Calculated properties

According to PBE0-D3(BJ)//ωB97X-D3(BJ), the gas-phase dissociative electron attachment e⁻ + IrCp(CO)(NH3) → Ir(CO)(NH3) + Cp⁻ (remark: not checked against measurements) has a thermochemical threshold energy at 0 K of 1.21 eV. At the r²SCAN+rVV10//rev-vdW-DF2 level, decomposition of adsorbed CH<sub>3</sub>C(N)NCH(CH)CH<sub>2</sub> to adsorbed CH<sub>3</sub>C(N)N and adsorbed CH<sub>2</sub>CHCH on Al/Co-terminated CoAl(110) (remark: the same calculation in rev-vdW-DF2 missed its lab check; the slab's lower magnetic state isn't used) shows an activation barrier from the adsorbed reactant of 0.66 eV. According to transition-state theory on optB88-vdW//r²SCAN+rVV10, the reaction MoCl5 → MoCl4* + Cl* at a full inhibitor layer of acetic acid (bound by AcOH → C2H3O2* + ½ H2; 6.7 per nm²), less one molecule per cell, on clean Cu(111) surface (1.48 nm² surface unit cell, gas-phase pressure of 10 Pa) (remark: not checked against measurements; from a constrained structure, not a true saddle; the inhibitors move aside, over an unknown barrier; the top may be a constrained point on the way into the layer; with estimated vibrations) has a log10 of the reverse rate constant in s⁻¹ (400 °C) of 7.1. At the r2SCAN level, the ruthenium interstitial in corundum (alumina) (charge state -2) shows a Bader charge of O (one atom 2.7 Å from the defect's centre) of -1.67 e, a Bader charge of O (one atom 2.8 Å from the defect's centre) of -1.67 e, a Bader charge of Al (one atom 2.8 Å from the defect's centre) of 2.51 e, a Bader charge of O (mean over 2 atoms 2.9 Å from the defect's centre) of -1.66 e, a Bader charge of O (mean over 2 atoms 3.0 Å from the defect's centre) of -1.66 e and a Bader charge of O (mean over 2 atoms 3.1 Å from the defect's centre, the lower in value of 2 sorts there) of -1.67 e. According to ωB97M-V/SMD//B3LYP-D4, Zr-O bond breaking by acid hydrolysis (H<sub>3</sub>O⁺, aqueous) in the Zr(OH)<sub>2</sub>F-OZr(OH)<sub>3</sub> cluster model of ZrO<sub>2</sub> (reactants plus 3 explicit H2O, etchant conc. 1 M, hydrolysis route) (remark: this method missed its lab check; the change with temperature is unreliable; the metal has fewer neighbors than in many solids, so may react far more easily than its film; the metal may hold too few waters; ωB97M-V's barriers on metals are below measured ones; forms with a further bridge, which can be much lower, were left out) has a Gibbs energy barrier at 80 °C (largest rise from the reactants or any minimum reached first) of 62.6 kJ/mol, a log10 of the Eyring rate per bond in s⁻¹ (80 °C, 1 mol/L of etchant) of 3.6, a Gibbs energy barrier at 160 °C (largest rise from the reactants or any minimum reached first) of 65.2 kJ/mol and a log10 of the Eyring rate per bond in s⁻¹ (160 °C, 1 mol/L of etchant) of 5.1. At the ωB97M-V//ωB97X-D3(BJ) level, the gas-phase electron-impact ion-pair formation e⁻ + (InF<sub>3</sub>)2 → InF<sub>3</sub>⁺ + InF<sub>3</sub>⁻ + e⁻ (remark: not checked against measurements) shows a thermochemical threshold energy at 0 K of 12.54 eV. According to r²SCAN with semicore states, a Zn atom (bonded to 4 O at 1.91 to 2.04 Å) in amorphous Ga-Zn oxide (Ga:Zn = 5:1) (defect-free, quenched sample 1) (remark: such values missed their lab check; a learned potential made the glass) has a quadrupole coupling C_Q of ⁶⁷Zn of 17.0 MHz. At the ωB97M-V//ωB97X-D3(BJ) level, the protolysis reaction MoCl<sub>4</sub>(g) + (CH<sub>3</sub>)<sub>3</sub>CNH<sub>2</sub>(g) → Mo((CH<sub>3</sub>)<sub>3</sub>CNH)Cl<sub>3</sub>(g) + HCl(g) shows a Eckart tunneling factor at the highest transition state (100 °C) of 1.1, a Eckart tunneling factor at the highest transition state (200 °C) of 1, a Eckart tunneling factor at the highest transition state (300 °C) of 1 and a Eckart tunneling factor at the highest transition state (400 °C) of 1. At the LAK on r²SCAN geometries level, a Ga atom (bonded to 4 O; 2.86 Å from the defect) at interstitial H (charge +1; as a hydroxyl; nearest metals Zn at 2.3 Å, Zn at 2.5 Å, In at 2.7 Å, Ga at 2.9 Å and Ga at 3.0 Å) in amorphous In-Ga-Zn oxide (In:Ga:Zn = 2:2:1) (remark: such values missed their lab check; a learned potential made the glass; includes a lasting rearrangement of the glass) shows a quadrupole coupling C_Q of ⁷¹Ga of 21.5 MHz. According to HSE06 ΔSCF, an As atom (bonded to 1 H at 1.50 Å, 1 As at 2.48 Å, 1 Ga at 2.57 Å and 1 In at 2.66 Å; 1.4 Å into the In0.5Ga0.5As from the interface) in a stack of Al2O3 on As-terminated In0.5Ga0.5As(001) (remark: atoms' shifts narrowly missed their lab check; one small model of the interface; the alloy is an ordered stand-in) has a core-level As 3d binding-energy shift (relative to the mean line inside the In0.5Ga0.5As) of 1.03 eV. At the r2SCAN level, a Ga atom (bonded to 4 O; 3.43 Å from the defect) at an O vacancy (charge 0; the missing O was bonded to 1 Ga and 2 Zn; nearest metals Ga at 1.6 Å, Zn at 1.7 Å, Zn at 1.8 Å, In at 3.0 Å and Ga at 3.4 Å) in non-crystalline In–Ga–Zn oxide with [In]:[Ga]:[Zn] = 5:1:3 (remark: such values missed their lab check; a learned potential made the glass) shows a quadrupole coupling C_Q of ⁷¹Ga of -10.5 MHz and a field-gradient asymmetry η of 0.37. At the B2GP-PLYP-D3(BJ)//ωB97X-D3(BJ) level, the gas-phase dissociative ionization e⁻ + SnCl4(SMe2) → SnCl4⁺ + Me2S + 2 e⁻ (remark: not checked against measurements) shows a thermochemical threshold energy at 0 K of 11.80 eV. According to r²SCAN-D4/SMD//B3LYP-D4 with 12 explicit outer waters, [Ge(C<sub>6</sub>H<sub>5</sub>O<sub>7</sub>)(OH)<sub>2</sub>(H<sub>2</sub>O)]⁻ = [Ge(C<sub>6</sub>H<sub>4</sub>O<sub>7</sub>)(OH)<sub>2</sub>(H<sub>2</sub>O)]²⁻ + H⁺ (aqueous) (ligand, in any protonation state: citrate) (remark: the same calculation in ωB97M-V/SMD missed its lab check; the method's mean absolute error on like measurements is 2.6 log units) has a pKa at 25 °C of 6.2. According to r²SCAN with half a core hole, an O atom (neighbours Ga at 1.84 Å (which has 4 O), In at 2.10 Å (4 O), In at 2.15 Å (6 O); 2.65 Å from the defect) at an O vacancy (charge 0; the missing O was bonded to 1 In, 1 Ga and 2 Zn; nearest metals Zn at 2.1 Å, Ga at 2.2 Å, In at 2.3 Å, Zn at 2.4 Å and Zn at 3.0 Å) in a-InGaZnO<sub>4</sub> (low density, 4.75 g/cc) (spectral broadening 1 eV, measured ZnO peak used as the energy calibration standard) (remark: not checked against measurements; a learned potential made the glass) has a peak cross-section of the O K-edge absorption (1st of 3 peaks) of 0.83 Mb, a peak cross-section of the O K-edge absorption (2nd of 3 peaks) of 1.27 Mb and a peak cross-section of the O K-edge absorption (3rd of 3 peaks) of 0.66 Mb. At the r²SCAN ΔSCF level, an O atom (bonded to 4 Hf at 2.12 to 2.39 Å; 3.5 Å from the defect's centre; 4.1 Å into the monoclinic HfO2(010) from the electrode's outer plane) at N on O's site (1.7 Å into the monoclinic HfO2(010) from the electrode's outer plane) in a stack of sandwich of m-phase HfO<sub>2</sub>(010) between tungsten (110) slabs (oxygen content raised by 5.6 atoms per nm²) (remark: atoms' shifts narrowly missed their lab check; one small model of the interface; the shift's zero is unsure by a few tenths of an eV) shows a core-level O 1s binding-energy shift (relative to the mean line 3 to 5.5 Å from the metal in the monoclinic HfO2(010) without the defect) of 0.36 eV. At the r2SCAN level, an O atom (bonded to 2 In and 2 Zn; 3.98 Å from the defect) at an O vacancy (charge +2; the missing O was bonded to 4 In; nearest metals In at 2.2 Å, In at 2.5 Å, In at 2.6 Å, In at 2.6 Å and Zn at 2.9 Å) in indium zinc oxide (amorphous, 1 In per 3 Zn) (remark: not checked against measurements; a learned potential made the glass; without the cell's charged background, about 0.2 eV higher per unit of positive charge; with the core hole its sign may differ) shows an initial-state O 1s binding-energy shift (relative to its element's mean in the defect-free film) of -0.28 eV and an initial-state O 1s binding-energy shift (relative to the same atom without the defect) of -0.01 eV. According to PBEsol + Landauer transport, Cl substituting for Al at the Σ11 (113)[1-10] symmetric tilt grain boundary in L12 Al3Sc (0.9 at/nm² of solute) (remark: the same calculation in r2SCAN missed its lab check on pure metals' clean boundaries; may not be converged) has a specific resistance added to the clean boundary's of 0.040 fΩ m², a specific resistance of 1.76 fΩ m², a mean electron reflection probability of 50.3 % and a Landauer conductance per area of 0.2859 ×10¹⁵ S/m². According to harmonic transition-state theory on RPBE//rev-vdW-DF2, the Ru(CH<sub>2</sub>CHCHCH)(CO)<sub>3</sub>* fragmentation step giving Ru(CO)<sub>3</sub>* + CH<sub>2</sub>CHCHCH* on an Ru(0001) slab (remark: the barrier may be far too high, as the path may not begin at the reactant's lowest pose) has a log10 of the forward rate constant in s⁻¹ (200 °C) of 11.7, a log10 of the forward rate constant in s⁻¹ (300 °C) of 12.1, a log10 of the forward rate constant in s⁻¹ (400 °C) of 12.4 and a log10 of the backward rate constant in s⁻¹ (300 °C, per site at unit coverages) of 10.2. According to RPBE//rev-vdW-DF2, the reaction Mo((CH3)3CN)2(N(CH3)2)2* → Mo((CH3)3CN)2(CH3NCH2)(N(CH3)2)* + H* on Mo(111) has an activation barrier from the adsorbed reactant of 0.14 eV and an energy of the transition state relative to the gas-phase reactant of -0.20 eV. According to ωB97M-V without VV10//ωB97X-D3(BJ), gaseous BH(OiPr) (name: hydrido(isopropoxo)boron) (remark: not checked against measurements) has a mean static electronic polarizability of 9.35 Å³. According to LC-ωPBE-D3(BJ)/SMD//B3LYP-D4, H<sub>3</sub>O⁺-assisted cleavage of the Ga–O bond by HF in water for the GaF<sub>2</sub>(H<sub>2</sub>O)-OGa(OH)<sub>2</sub>(H<sub>2</sub>O) cluster model of Ga<sub>2</sub>O<sub>3</sub> (microsolvated by 3 additional H2O, c(preassociated etchant) = 1 mol/L, entering ligand first adds to the metal center) (remark: this method missed its lab check; the metal has fewer neighbors than in many solids, so may react far more easily than its film; the metal may hold too few waters; ωB97M-V's barriers on metals are below measured ones; forms with a further bridge, which can be much lower, were left out) has a Gibbs energy barrier at 25 °C (largest rise from the reactants or any minimum reached first) of 34.5 kJ/mol and a log10 of the Eyring rate per bond in s⁻¹ (25 °C, 1 mol/L of preassociated etchant) of 6.8. At the LAK level, pašavaite (Pd<sub>3</sub>Pb<sub>2</sub>Te<sub>2</sub>) (r2SCAN cell and atomic positions, with b > c > a) shows a product ρλ of resistivity and mean free path (constant mean free path, along a) of 31.0 ×10⁻¹⁶ Ω m², a product ρλ of resistivity and mean free path (constant mean free path, along b) of 28.3 ×10⁻¹⁶ Ω m², a product ρλ of resistivity and mean free path (constant mean free path, along c) of 53.9 ×10⁻¹⁶ Ω m² and a product ρλ of resistivity and mean free path (constant mean free path, from the conductivity's mean over directions) of 34.8 ×10⁻¹⁶ Ω m². At the LAK on r²SCAN geometries level, an O atom (bonded to 2 In and 1 Ga; 2.60 Å from the defect) at an O vacancy holding one H (charge -1; as H on metal; the missing O was bonded to 1 In, 1 Ga and 2 Zn; nearest metals In at 1.8 Å, Zn at 2.0 Å, Zn at 2.3 Å, Ga at 2.7 Å and Ga at 3.5 Å) in amorphous In-Ga-Zn oxide (In:Ga:Zn = 2:1:1) (remark: such values missed their lab check; a learned potential made the glass; it may ionize in a larger cell; metals trap two of the electrons, and in HSE06 such forms are almost never as stable as charge +1; the sign means little, as η is near 1) shows a quadrupole coupling C_Q of ¹⁷O of -3.30 MHz. At the r²SCAN+rVV10//rev-vdW-DF2 level, NH<sub>3</sub>* → NH<sub>2</sub>* + H* on Ir(211) (remark: not checked against measurements) shows a reaction energy (each species adsorbed separately) of -0.71 eV. At the ωB97M-V//ωB97X-D3(BJ) level, the gas-phase ion-pair formation e⁻ + Si(vinyl)F3 → Si(vinyl)F2⁺ + F⁻ + e⁻ (remark: not checked against measurements) shows a thermochemical threshold energy at 0 K of 11.02 eV. According to rev-vdW-DF2//r²SCAN+rVV10, the reaction Ge2H6(g) → GeH3* + GeH3* (dissociative adsorption; GeH3 goes to the Si atom and GeH3 to the Ge atom) at the two atoms of one dimer (bare Si and bare Ge) on Si(001)-(2×1):H surface, apart from the reacting sites (in-plane supercell area 2.36 nm²) (remark: not checked against measurements) has an adsorption energy before reaction (negative if bound) of -0.51 eV and a reaction energy (from the separated reactants to the product, at the best site found) of -2.17 eV. According to harmonic transition-state theory on optB88-vdW//rev-vdW-DF2, decomposition of adsorbed C<sub>2</sub>H<sub>5</sub> to adsorbed CH<sub>3</sub> and adsorbed CH<sub>2</sub> on Si/Ti-terminated Ti<sub>5</sub>Si<sub>3</sub>(0001) (remark: the same calculation in rev-vdW-DF2 missed its lab check on barriers; its magnetic state may differ from rev-vdW-DF2's; the program warned about an electronic state) has a log10 of the backward rate constant in s⁻¹ (300 °C, per site at unit coverages) of -1.9. According to LDA, Lu-doped wurtzite Al<sub>0.83</sub>Sc<sub>0.17</sub>N with Lu on 16.7% of cation sites (zero stress, single Al<sub>32</sub>Sc<sub>8</sub>Lu<sub>8</sub>N<sub>48</sub> SQS, lowest-energy unconstrained switching path found, 48 f.u. reversed) (remark: not checked against measurements) has a switching barrier of 60.3 meV per formula unit. According to B2GP-PLYP-D3(BJ)//ωB97X-D3(BJ), dissociative electron capture by gaseous HOF to give OH⁻ and atomic fluorine (remark: not checked against measurements) has a thermochemical threshold energy at 0 K of 0.11 eV. According to r²SCAN+rVV10//rev-vdW-DF2, an adlayer of atomic Co on Si-terminated CoSi2(111) (1.12 nm² cell) (remark: not checked against measurements; the surface itself rearranges; may include the slab's own magnetism) has a mean formation energy per adsorbate (23.3 per nm², against Co(s)) of 0.28 eV. According to PBE0-D3(BJ), the gas-phase reaction ReCp(vtms)(CO)2 → ReCp(vtms)(CO) + CO (vtms: vinyltrimethylsilane) has a Re-C distance to the leaving ligand in the reactant of 1.898 Å, a total Wiberg-Mayer bond order to the leaving ligand of 1.15, a relaxed force constant of the bond that breaks of 402 N/m, a Bader charge on the leaving ligand in the reactant of -0.32 e and an electronic dissociation energy to unrelaxed fragments of 336 kJ/mol. According to r2SCAN, an O atom (bonded to 1 In, 2 Ga and 1 Zn; 2.46 Å from the defect) at an O vacancy holding one H (charge +1; as H on metal; the missing O was bonded to 2 In, 1 Ga and 1 Zn; nearest metals In at 1.8 Å, Zn at 2.2 Å, Ga at 2.2 Å, In at 2.5 Å and Zn at 3.4 Å) in non-crystalline In–Ga–Zn oxide with [In]:[Ga]:[Zn] = 1:3:6 (remark: not checked against measurements; a learned potential made the glass; includes a lasting rearrangement of the glass; without the cell's charged background, about 0.2 eV higher per unit of positive charge; with the core hole its sign may differ) has an initial-state O 1s binding-energy shift (relative to its element's mean in the defect-free film) of 0.36 eV and an initial-state O 1s binding-energy shift (relative to the same atom without the defect) of 0.46 eV.